| crystal | system | method | remark | electron affinity [eV] |
|---|---|---|---|---|
| MgO6Si2Sn | atomically thin sheet, two monolayers in the same orientation, tin above silicon | r2SCAN | doubtful | 0.62 |
| nickel dioxide (NiO2) | atomically thin sheet, bilayer, parallel stacking, O above subsurface O | LDA | - | 7.17 |
| gallium(II) selenide (GaSe) | atomically thin sheet, bilayer, 180° twist, Se above subsurface Se | r²SCAN+D3(BJ) | - | 3.76 |
| PbSeTeZn | atomically thin sheet | LDA | doubtful | 4.60 |
| ordered AgBr0.5I0.5 | atomically thin sheet, two monolayers stacked with a 180° twist, iodine above bromine | rev-vdW-DF2 | doubtful | 5.10 |
| Bi2Pb2S5 | atomically thin sheet | sX-LDA | - | 5.54 |
| HgSe2Sn | atomically thin sheet, 2L, parallel orientation, Se eclipsing Se | rVV10 | doubtful | 4.55 |
| ZrSeHI | sheet, two layers, turned 180°, Se over H | HSE06+D3 | doubtful | 2.33 |
| SSb2Se2 | atomically thin sheet | HSE06+D3 | - | 4.74 |
| chromium sulfide chloride (CrSCl) | atomically thin sheet | HISS | doubtful | 4.64 |
| FI2La | atomically thin sheet, two monolayers stacked with a 180° twist, iodine above fluorine | r2SCAN | - | 3.67 |
| CaClSTl | atomically thin sheet, two monolayers in the same orientation, thallium above sulfur | rev-vdW-DF2 | doubtful | 6.32 |